Within r2SCAN meta-GGA, amorphous Fe$_{0.68}$Co$_{0.09}$P$_{0.23}$ (remark: a learned potential made the glass) is found to have a density ρ of 7.171 g/cm3, an average coordination number of 12.2, a mean bond distance of 2.551 Å and an E$_{form}$ of -0.143 eV/atom.

Within a learned potential, amorphous Al$_{0.38}$Si$_{0.36}$La$_{0.26}$O$_{1.68}$ is found to have a density ρ of 3.712 g/cm3, a number of atoms per unit volume of 71.88 atoms/nm³ and a mean cation co-ordination number of 4.933.